First-principles data

Compound, Functional, Remark, Electronic reaction energy [eV], Reaction free energy with each gas at 1 bar (200 °C) [eV], Reaction free energy with each gas at 1 bar (300 °C) [eV], Reaction free energy with each gas at 1 bar (400 °C) [eV]
reaction ZrCpCl3(g) + 7 Al(C2H5)3(g) → ZrAl3(s) + Al(C2H5)2Cp(g) + 3 AlCl(g) + 19 C2H4(g) + 19/2 H2(g), RPBE//rev-vdW-DF2, "this method missed its lab check, putting depositions too far uphill", 18.98, 1.07, -2.09, -5.21
the reaction 1/2 [CoCl2]2(g) + 3 SiH3CH3(g) → CoSi2(s) + SiCl2(g) + 9/2 H2(g) + 3 CH3(g), RPBE//rev-vdW-DF2, "this method missed its lab check, putting depositions too far uphill", 4.41, 1.08, 0.50, -0.10